crystal, symmetry, system, theory, magnetization M [μB/atom]
CoNi2Al2, -, "thin (001)-oriented layer, thickness t ≈ 7 Å (ordered-cell indices), Cu substitution at the outermost Ni sites", GGA-PBEsol, 0.06
V4SbSe8, F-43m, -, GGA-PBEsol, 0.28
HfZrVS6, R3, "sheet, 2 layers", r²SCAN+D3(BJ), 0.11
Ir2CoZn, -, "(110) film, about 8 Å thick", HSE, 0.68
La2FeCoCGe2, Cm, "(010) surface, 4.0 Å film", TM, 0.14
Fe2Co7Si3, Immm, -, GGA-PBEsol, 1.17
FeCoPt4Ni3, Cm, -, r²SCAN, 1.00
Co2CuPtNi3, P-1, -, r²SCAN, 0.91